First-principles data

Pt1 Sb1 Se1 [Pmn2$_{1}$] / GGA-PBEsol / bulk modulus: 113 GPa